Computed values

Compound  Symmetry  Case  Functional  Remark  Result
monoclinic hafnia  P21/c  Cr-on-Hf substitution, charge 0, spin 1, about C1 symmetry, nucleus: Hf with 7 O at 2.03 to 2.24 Å, 3.09 Å from the atom with the most spin  PBEsol on HSE06 geometries  -  atomic spin population (Voronoi partitioning) 0.006 electrons
ZrO2 in the polar orthorhombic Pca2_1 structure with Nb replacing 12.5% of the cations and 3.12% of the cation sites left empty for charge compensation  -  0 GPa, Zr27Nb4O64 quasirandom supercell, single configuration  LDA  -  tr(ε^S)/3 (static, relative) 25.4; clamped static relative permittivity along a (long axis) 22.7; static dielectric tensor component ε_22 at constant strain 27.0; static relative permittivity ε_r along the polar c-axis at constant strain 26.4
RuF(OH)(H2O)4²⁺ (aq)  -  six-coordinate octahedral, total spin 1  B3LYP-D4/C-PCM with no outer waters  -  length of the Ru–F bond 1.903 Å; bond distance between ruthenium and the hydroxyl oxygen 1.858 Å; min. Ru–water bond length 2.034 Å; maximum Ru–O distance to coordinated water 2.053 Å
amorphous WO3 with 4.1 OH per nm² (a model of tungsten's native oxide)  -  reaction RuCp2 → C10H9Ru* + H* (by C-H scission; RuCp2 = bis(cyclopentadienyl)ruthenium), 1.46 nm² cell  HSE06-D3(BJ)//r2SCAN+rVV10  not checked against measurements; one patch of a glass that a learned potential made  energy of the adsorbed products relative to the separated reactants 0.17 eV
c-CeO2(110) (fluorite, Fm-3m, free-standing slab, 8 cation layers)  -  uncapped, lattice free to relax in plane, pre-relaxation areas  LDA on r2SCAN+rVV10 geometries  not checked against measurements  γ_surf (mean of both faces) 1.3 J/m²; energy relative to the bulk cubic (fluorite, Fm-3m) phase 412.8 meV per cation; absolute value of the vacuum-level discontinuity across the film 0.00 eV
an isolated pair of neutral K and Br atoms  -  lowest electronic state found, relative to the separate atoms  scalar-relativistic r2SCAN  not checked against measurements  potential energy of interaction with the atoms 0.2 Å apart 12078.9 eV; potential energy of interaction with the atoms 0.25 Å apart 7374.5 eV; potential energy of interaction with the atoms 0.3 Å apart 4801.1 eV; potential energy of interaction with the atoms 0.35 Å apart 3311.6 eV; potential energy of interaction with the atoms 0.4 Å apart 2387.7 eV; potential energy of interaction with the atoms 0.45 Å apart 1726.5 eV
copper dialuminide (CuAl2)  I4/mcm  P interstitial  RPBE  not checked against measurements  formation energy relative to the most stable P site in the extreme Cu-rich limit, where a native defect has zero formation energy 0.65 eV; formation energy relative to the most stable P site in the extreme Al-rich limit, where a native defect has zero formation energy 0.59 eV; defect formation energy relative to the lowest-energy P site, with chemical potentials halfway between their extremes 0.46 eV
reaction Ru(dmbd)(CO)3* → Ru(CH3C(CH)C(CH2)CH3)(CO)3* + H* on Ru(10-15)  -  dmbd: 2,3-dimethylbutadiene  harmonic transition-state theory on rev-vdW-DF2  this method missed its lab check on barriers; it probably has a faster way to split  base-10 logarithm of the forward reaction rate constant in s⁻¹ at 200 °C 1.8; base-10 logarithm of the forward reaction rate constant in s⁻¹ at 300 °C 3.9; base-10 logarithm of the forward reaction rate constant in s⁻¹ at 400 °C 5.4; log10 k_b (s⁻¹ per site, unit coverages) at 300 °C -12.7; reactive sticking coefficient at 300 °C (log10) 0.0
amorphous In-Ga-Zn oxide (In:Ga:Zn = 10:1:1)  -  H atom (neighbours In at 1.98 Å (which has 5 O), In at 2.01 Å (5 O); nearest O at 2.44 and 2.48 Å) at interstitial H (charge -1; as H on metal; nearest metals In at 2.0 Å, In at 2.0 Å, In at 2.5 Å, In at 3.0 Å and Zn at 3.1 Å)  HSE06 on r2SCAN geometries  such values missed their lab check, which had only other elements; a learned potential made the glass; usually not the lowest form at this charge; the sign means little, as η is near 1  C_Q(²H) 0.030 MHz; electric field gradient asymmetry parameter 0.91
α-aluminum oxide  -  H interstitial adjacent to a F-on-O substitution, charge -1, spin 1/2, about C1 symmetry, nucleus: Al with 1 F at 1.82 Å and 5 O at 1.91 to 2.06 Å, 2.66 Å from the atom with the most spin  DD-PBE0 on HSE06 geometries  this charge is never the stable one; the isotropic part lacks core polarization  isotropic hyperfine parameter a for ²⁷Al 417 MHz; axial part b of the aluminum-27 hyperfine interaction (A∥ = A_iso + 2b) 16.8 MHz
CH2OH* dissociation to HCHO* + H* on the CoSi(100) surface exposing both Co and Si  -  -  RPBE//rev-vdW-DF2  not checked against measurements  reaction energy with each species adsorbed separately -0.20 eV
alpha-quartz silicon dioxide  P3221  H interstitial adjacent to a Hf-on-Si substitution, in the q = -1 charge state  r²SCAN  -  Q_O (Bader, single atom at r = 1.9 Å from the defect centre) -1.44 e; Q_O (Bader, single atom at r = 2.0 Å from the defect centre) -1.47 e; Q_Si (Bader, single atom at r = 2.2 Å from the defect centre) 3.19 e; Q_O (Bader, single atom at r = 2.6 Å from the defect centre) -1.46 e; net Bader charge of one oxygen atom located 2.7 Å from the center of the defect, for the lower-valued of 2 kinds of site there -1.62 e; q_Bader(O) for one atom 2.7 Å from the defect center (higher of 2 distinct values at this distance) -1.46 e
gas-phase reaction Zr(allyl)Cl3 → ZrCl3 + allyl  -  -  a collision-limit estimate on PBE0-D3(BJ)  not checked against measurements  log₁₀ of the upper-bound high-pressure-limit rate coefficient in s⁻¹ at 200 °C -9.8; log₁₀ of the upper-bound high-pressure-limit rate coefficient in s⁻¹ at 300 °C -4.9; log₁₀ of the upper-bound high-pressure-limit rate coefficient in s⁻¹ at 400 °C -1.4
β-silicon nitride  -  Rh-on-Si substitution, overall spin moment 1 μB when the defect charge is -2, 0 μB when it is -3, metastable arrangement when it is -2  HISS  one charge is never the lowest (negative U); the spin is unsure; this method missed its lab check  triple acceptor level (−3/−2) above E_v 5.27 eV; triple acceptor level (−3/−2) below E_c 1.35 eV
W substituting for one Rh atom in the first layer of the Rh(111) surface  -  -  RPBE on rescaled rev-vdW-DF2 geometries  the same calculation in rev-vdW-DF2 missed its lab check on pure metals  substitution energy of W for Rh relative to bulk W and bulk Rh -0.54 eV; energy of segregation from the corresponding site 4.3 Å deep to this site (negative if favorable) 0.53 eV
the reaction SiBrCl3* → SiCl3* + Br* on Si-terminated Mo3Si(110)  -  -  optB88-vdW//rev-vdW-DF2  the same calculation in rev-vdW-DF2 missed its lab check; DFT didn't follow the whole path  transition-state energy referenced to the vapor-phase reactant -0.38 eV
wurtzite gallium(III) nitride  P63mc  As-on-N substitution, minimum-energy configuration at every charge state  DD-r2SCAN  not checked against measurements  lowest diagonal component of the elastic dipole tensor in its principal axes, for charge state +1 and a Fermi level at the valence band edge (positive if it swells the crystal) 17.6 eV; median eigenvalue of P_ij for q = +1 and E_F = E_v (positive = lattice expansion) 23.5 eV; largest principal value of the elastic dipole tensor in charge state +1 with the Fermi level at the VBM (positive for lattice expansion) 25.0 eV
diamond cubic silicon  -  Al substitutional, minimum-energy configuration at every charge state  HSE  -  triply degenerate eigenvalue of the elastic dipole tensor (q = -1, E_F = E_v, > 0 for dilatation of the crystal) 3.3 eV
gaseous Te(CF3)2  -  name: bis(trifluoromethyl)tellurium  B2GP-PLYP-D3(BJ)//ωB97X-D3(BJ)  not checked against measurements  ionization energy without geometry relaxation 9.64 eV; IE_ad 9.35 eV; EA_vert 0.29 eV; adiabatic electron affinity E_ea 1.23 eV; E(neutral) − E(anion) at the anion's equilibrium geometry 3.06 eV
amorphous HfO2 on an amorphous InGa3Zn2O8 substrate  -  model's 7 O atoms bonded to two Hf and one Zn in the amorphous HfO2 in a stack  PBEsol on HSE06 geometries  atoms' shifts narrowly missed their lab check; one small model of the interface; includes this model's interface dipole  avg. initial-state O 1s CLS vs. mean BE in the a-InGa3Zn2O8 interior -0.63 eV; lowest value of the initial-state O 1s core-level shift (CLS) with the mean line inside the a-InGa3Zn2O8 layer taken as zero -0.84 eV; max. initial-state O 1s BE shift (vs. mean BE inside the a-InGa3Zn2O8) -0.31 eV
the aqueous conversion of [TaOCl(OH)3(H2O)]⁻ (distorted octahedral, singlet) to [TaOCl(OH)3]⁻ (square pyramidal, singlet)  -  balanced by liquid water  r2SCAN-D4/SMD//B3LYP-D4 with no outer waters  not checked against measurements  ΔG°(25 °C) 3.1 kJ mol⁻¹
polar orthorhombic (Pca21) ZrO2 with Ti on 6.25% of the cation sites  -  (001) film at 0% biaxial strain, one quasi-random Zr30Ti2O64 cell, uniform polarization reversal with the polar and spacer layers swapping roles  GGA-PBEsol  not checked against measurements  ferroelectric switching barrier 37.8 meV per formula unit; ΔE between final and initial polarization states, E_final − E_initial, with dopants kept on their original sites 0.0 meV per formula unit; P_sp (half the switching charge along c) 53.5 μC cm⁻²
the reaction CH3CH(CH3)O* → CH3C(CH3)O* + H* on Mo(110)  -  -  RPBE//rev-vdW-DF2  -  barrier height from the adsorbed reactant to the transition state 0.97 eV
hydroxylated anatase TiO2(001) surface (4.7 terminal OH/nm²)  -  surface O atom (bonded to Ti, and to Zn of the adsorbate; accepting an H bond from O; 0.1 Å below the adsorbate-free surface's top heavy atom) beside the adsorbed product of the step O-H* + ZnEt2 → O-ZnEt* + C2H6, 0.78 nm⁻² coverage  HSE06 ΔSCF on r2SCAN+rVV10 geometries  its lab check passed, but had no case like this; the real surface's full reconstruction is left out; the product may have lower forms  O 1s core ionization energy (relative to the vacuum level of the surface with no adsorbate, calibrated using one experimental peak) 535.65 eV; XPS chemical shift of O 1s from the substrate component -0.10 eV
Pd 2-atom cluster on the bare (001) face of tetragonal W2N (β-Mo2N-type)  -  most stable structure located, not reacted with the substrate  RPBE  the same calculation in r2SCAN+rVV10 missed its lab check; rests on an intact structure that is metastable against reacting with the surface; the flat form may be barely stable, or a saddle; the surface is metastable, as it has a lower form  cluster binding energy per atom vs. separated adatoms on the surface (positive = bound) -0.64 eV; E_(N−1) + E_1 − E_N (adsorbed clusters and isolated adatom) -1.27 eV; E_b/n relative to isolated gas-phase atoms (positive = bound) 3.07 eV
surface decomposition of SiF2I* to SiF2* + I* on the Si termination of NiSi2(111)  -  -  rev-vdW-DF2  this method missed its lab check  barrier height from the adsorbed reactant to the transition state 0.61 eV
TMIn precursor adsorbed on a bare (110)-oriented InP substrate  -  adsorbed without dissociation, 0.68/nm²  r2SCAN+rVV10  this method missed its lab check; partly dissociated, with a bond stretched by over 18%; at best metastable, as a reacted form is lower in r2SCAN+rVV10  adsorption energy (negative if bound) -1.51 eV
the gas-phase reaction Co(iPr-fmd)3 → Co(iPr-fmd)2 + iPr-fmd  -  iPr-fmd: N,N'-diisopropylformamidinato  a collision-limit estimate on ωB97M(2)//PBE0-D3(BJ)  not checked against measurements; the functionals disagree widely; far from the other functionals  log₁₀ of the upper-bound high-pressure-limit rate coefficient in s⁻¹ at 200 °C -2.9; log₁₀ of the upper-bound high-pressure-limit rate coefficient in s⁻¹ at 300 °C 1.8; log₁₀ of the upper-bound high-pressure-limit rate coefficient in s⁻¹ at 400 °C 5.0
cleavage of the Sn(NH2)2–F bond in gas-phase SnF(NH2)2  -  -  ωB97M-V//ωB97X-D3(BJ)  not checked against measurements  bond dissociation energy at 0 K 3.13 eV
Mo self-diffusion along the coincidence interface of Mo(001) with TiN(001)  -  8:9 supercell match, relative rotation 45°, with the strain (-0.7% and -0.7%) applied to TiN  GGA-PBEsol  the same calculation in r2SCAN missed its lab check; an idealized interface  E_m^vac along [010] for Mo 1.71 eV; E_m^vac along [-100] for Mo 1.71 eV; self-interstitial migration barrier along [010] (Mo) 0.70 eV; self-interstitial migration barrier along [-100] (Mo) 0.70 eV
amorphous multicomponent oxide with In, Ga and Zn cations in a mole ratio of 1:1:4  -  Zn atom (bonded to 4 O at 1.88 to 2.19 Å), sample 4, generated by quenching, no defect introduced  r²SCAN  such values missed their lab check; a learned potential made the glass  ⁶⁷Zn NQCC (C_Q) -31.7 MHz; electric field gradient asymmetry parameter 0.70
hydrogenated amorphous silicon carbide (SiC:H) with 42% H (modelled as Si40C44H60)  -  one HCl molecule, at one cell's lowest site, centred 2.44 Å from the nearest atom of the undisturbed glass, closest contact H to H 1.39 Å  PBE0-D3(BJ) on r2SCAN+rVV10 geometries  not checked against measurements; the glass is a bond-switching model; for the intact gas, which may also react with the glass  energy of solution from the gas phase (negative if energetically favourable) -0.31 eV